Compound, Space group, Case, Functional, Remark, Result
"amorphous mixed oxide of indium, gallium and zinc in the atomic proportions 1:4:1", -, "O atom (neighbours Ga at 1.87 Å (which has 5 O), Ga at 1.93 Å (4 O), In at 2.15 Å (6 O); 2.85 Å from the defect) at an O vacancy (charge +1; the missing O was bonded to 1 In, 2 Ga and 1 Zn; nearest metals Ga at 1.8 Å, In at 2.3 Å, Zn at 2.7 Å, Ga at 2.8 Å and Zn at 3.2 Å)", DFT-r2SCAN, not checked against measurements; a learned potential made the glass; this form is never the stable one in HSE06, Fermi contact coupling A_iso of ¹⁷O -75.1 MHz; smallest-magnitude principal value of the ¹⁷O hyperfine tensor -66.1 MHz; ¹⁷O hyperfine principal value (intermediate in magnitude) -66.8 MHz; ¹⁷O hyperfine principal value (largest in magnitude) -92.3 MHz
electron-induced dipolar dissociation of gaseous MoCl2 into Cl⁻ and MoCl⁺, -, -, B2GP-PLYP-D3(BJ)//ωB97X-D3(BJ), not checked against measurements, thermodynamic energy threshold E_thr at 0 K 8.48 eV
hexagonal ZnO (P63mc) in which In substitutes for 2.08% of the Zn (dopant concentration 8.8×10²⁰ cm⁻³), -, "periodic dopants in charge state q = 0, undoped lattice parameters from r2SCAN, w/o SOC", HSE06 on r²SCAN geometries, not checked against measurements, "valence-band shift ΔEv relative to the undoped crystal, aligned at the host cores -0.020 eV; retained spectral weight at the valence band maximum (VBM) 97 %; In character of the VBM 0.1 %; CBM energy of the doped crystal relative to the pristine CBM, after alignment at the host cores -0.208 eV; conduction-band-edge spectral weight after doping 98 %; atom-projected weight of In at the conduction band edge EC 4.8 %"
"4H-SiC(0001), with one OH on each top Si atom", -, "ordered monolayer of the silanetriol C8H20O3Si (O-H* + R-Si(OH)3 → O-Si(OH)2R* + H2O, R = octyl), grafting density 4.07 molecules/nm², 1 per simulation cell", rev-vdW-DF2, this kind of calculation missed its lab check; on the hexagonally stacked one of this polytype's two terraces; such tilts were far too large; the silanes aren't cross-linked, chain tilt angle from the surface normal 40 deg
gas-phase protolysis WH2Cp2 + HCOOH → WH(HCOO)Cp2 + H2, -, -, ωB97X-D3(BJ), -, ΔS_rxn at 298 K and 1 bar -50.1 J/(mol K); ZPE contribution to the enthalpy of reaction -18.5 kJ/mol
N vacancy near the SiO2/polar-GaN interfaces, -, "distance from interface 1 1.3 Å, within GaN, (0001) Ga-face in contact with SiO2", DFT-r2SCAN, one site in one model; the defect moves or rebonds away from this site; includes a wider rearrangement of the stack; its rebonding leaves an atom further out short of a bond; the same calculation in HSE06 missed its lab check, defect transition level (+3/+1) above EV of GaN 1.22 eV
elemental silicon, "Fd-3m, cubic", "As_Si at the (111) CTB, net charge 0, dopant plus its carrier, as at high doping levels", r²SCAN (VASP), -, relaxation volume far from the fault 0.1 Å³
gaseous InFBr2⁺, -, "doublet, cation of: dibromofluoroindium", ωB97X-D3(BJ), -, zero point energy (ZPE) 0.090 eV
amorphous In-Ga oxide (In:Ga = 1:1), -, "36 In atoms, defect-free, quenched sample 3", HSE06 on r²SCAN geometries, "such values missed their lab check, which had only other elements; a learned potential made the glass", mean absolute C_Q(¹¹⁵In) (all sites) 223 MHz; mean absolute ¹¹⁵In quadrupolar coupling constant C_Q over the 15 sites coordinated by 5 O atoms 273 MHz; mean absolute ¹¹⁵In quadrupolar coupling constant C_Q over the 21 sites coordinated by 6 O atoms 188 MHz
clean amorphous InGaZnO4, -, "C atom (in C2H5Zn; bonded to 2 H, C and Zn) of reacted ZnEt2 (split into C2H5Zn (on O) and C2H5 (on In)), adsorbed at a surface density of 0.86 × 10¹⁴ per cm²", r²SCAN on r²SCAN+rVV10 geometries, "one small patch, and a learned potential made the glass; other products may be lower", "net Bader charge of the carbon atom in the ground state -0.31 e; QTAIM charge of C in the presence of the core hole, including the hole's charge -1.15 e; number of electrons gained by the adsorbate on core-hole formation from Bader analysis, which overestimates the charge transfer 0.17"
amorphous In-Zn oxide (In:Zn = 1:1), -, "O atom (bonded to 3 In and 1 Zn at 1.90 to 2.21 Å), defect-free, quenched sample 4", DFT-r2SCAN, such values missed their lab check; a learned potential made the glass, ¹⁷O NMR quadrupolar coupling parameter C_Q -1.59 MHz; η (EFG) 0.27
N_ad on Rh(111), -, -, rev-vdW-DF2, -, smallest bond length between N of the adsorbate and Rh of the surface 1.89 Å
bare TiN(100) slab, -, "reaction [C2H3O2]* + Mo(C6H6)2 → [C2H3O2]Mo(C6H6)* + C6H6 at a full inhibitor layer of acetic acid (bound by AcOH → C2H3O2* + ½ H2; 5.6 per nm²), less one molecule per cell,, in-plane cell area 1.78 nm², pressure of the gas 10 Pa", transition-state theory on rev-vdW-DF2//r²SCAN+rVV10, not checked against measurements; its electronic state is in doubt; with estimated vibrations, "Arrhenius activation energy of the gaseous product's desorption step, 250 °C 0.29 eV; log10 of the first-order rate constant for desorption of the gaseous product in s⁻¹ at 250 °C 13.0"
the reaction SiBr3* → SiBr2* + Br* on Si-terminated tetragonal MoSi2(112), -, -, r²SCAN+rVV10//rev-vdW-DF2, not checked against measurements, "surface reaction energy ΔE, each adsorbate in its own cell -0.46 eV"
"amorphous mixed oxide of indium, gallium and zinc in the atomic proportions 3:1:1", -, "O atom (bonded to 2 In and 2 Zn at 1.88 to 2.25 Å), quenched structure 3, no defects", HSE06 on r²SCAN geometries, such values missed their lab check; a learned potential made the glass, ¹⁷O NMR quadrupolar coupling parameter C_Q -2.50 MHz
C, Fd-3m, "Li on C's site, charge +1, 2 unpaired electrons, Li relaxed off the site, no free-carrier scattering, 1e20 defects/cm³", HSE06 (partly with r²SCAN force constants) + T-matrix and Boltzmann transport, "the same calculation in r2SCAN missed its lab check on dopants that give free carriers; leaves out scattering by the defect's spin or reorientation; from a small supercell, whose images affect the defect strongly; rough, as a distortion around the defect is nearly unstable", mean phonon-defect scattering rate τ⁻¹ at a frequency of 4 THz 0.62 ns⁻¹; mean phonon-defect scattering rate τ⁻¹ at a frequency of 6 THz 11 ns⁻¹; mean phonon-defect scattering rate τ⁻¹ at a frequency of 8 THz 16 ns⁻¹; mean phonon-defect scattering rate τ⁻¹ at a frequency of 12 THz 250 ns⁻¹; mean phonon-defect scattering rate τ⁻¹ at a frequency of 16 THz 160 ns⁻¹; mean phonon-defect scattering rate τ⁻¹ at a frequency of 24 THz 110 ns⁻¹
dissociation of adsorbed cyclo[CH(O)CHCHCHCH] into adsorbed Cp and O on Ir(211), -, -, r²SCAN+rVV10//rev-vdW-DF2, the same calculation in rev-vdW-DF2 missed its lab check, activation energy (Ea) relative to the adsorbed reactant state 1.17 eV
the gas-phase dissociative ionization e⁻ + CrO2Cl → CrO2⁺ + Cl + 2 e⁻, -, -, B2GP-PLYP-D3(BJ)//ωB97X-D3(BJ), not checked against measurements; the double hybrid and the other functionals disagree; spin-contaminated, thermodynamic energy threshold E_thr at 0 K 10.76 eV
"amorphous mixed oxide of indium, gallium and zinc in the atomic proportions 1:2:1", -, "Ga atom (neighbours O at 1.82, 1.82, 1.85 and 1.86 Å; nearest metal In at 2.81 Å; 2.46 Å from the defect) at interstitial H (charge 0; as unbonded H; nearest metals Zn at 2.3 Å, Ga at 2.5 Å, Zn at 2.7 Å, Ga at 2.7 Å and In at 2.7 Å)", HSE06 on r²SCAN geometries, a learned potential made the glass; this form is never the stable one in HSE06, local s spin magnetization inside the PAW sphere -0.003 electrons; α minus β p-electron population in the atom's PAW sphere -0.004 electrons; on-site d spin population (PAW sphere) 0.001 electrons
"amorphous mixed oxide of indium, gallium and zinc in the atomic proportions 4:1:1", -, "interstitial H (charge 0; as H on metal; nearest metals Zn at 1.7 Å, In at 2.7 Å, In at 2.7 Å, In at 2.8 Å and In at 3.0 Å)", HSE06 on r²SCAN geometries, not checked against measurements; a learned potential made the glass; this form is never the stable one in HSE06, "standard deviation of the full EPR spectrum due to In, Ga and H hyperfine splittings 19.4 mT; standard deviation σ of the entire In, Ga and H hyperfine pattern in ESR after removing the nucleus with the largest contribution 11.1 mT; spin PR (fraction of the ~170-atom supercell) 0.024"
aqueous Ge–N bond cleavage by HF and H3O⁺ in the Ge(OH)3-NHGe(OH)3 cluster model of an oxidized germanium nitride surface, -, "3 extra explicit H2O, [preassociated etchant] = 1 M, associative mechanism", ωB97M-V/C-PCM//B3LYP-D4, this method missed its lab check; the change with temperature is unreliable, log10(k_Eyring/s⁻¹) per bond at 80 °C with 1 mol/L pre-associated etchant 7.2
gas-phase dissociation SnMe(CF3)⁺ → SnMe⁺ + CF3, -, -, ωB97M-V//ωB97X-D3(BJ), not checked against measurements, dissociation energy (T = 0 K) 0.70 eV
clean Ru(0001), -, "reaction Ru(dmbd)(CO)3 → C9H9O3Ru* + H* (by C-H scission; Ru(dmbd)(CO)3 = tricarbonyl(2,3-dimethylbutadiene)ruthenium) at a full inhibitor layer of acetylacetone (enol) (bound by Hacac → C5H7O2* + ½ H2; 2.5 per nm²), less one molecule per cell,, supercell area of 1.57 nm²", optB88-vdW//r²SCAN+rVV10, "not checked against measurements; the inhibitors move aside, over an unknown barrier", "ΔE‡ relative to the separated reactants -0.48 eV; surface reaction barrier starting from the adsorbed state 0.42 eV; change in transition-state energy due to the inhibitor (inhibited − uninhibited, most favorable site on each) 2.39 eV; reaction energy to the adsorbed products, relative to the separated reactants -1.22 eV"
Fe(O2CH) → Fe + O2CH (gas phase), -, -, PBE0-D3(BJ)//ωB97X-D3(BJ), not checked against measurements; a ground state's spin is unsure, "bond strength (BDE, 0 K) 3.75 eV"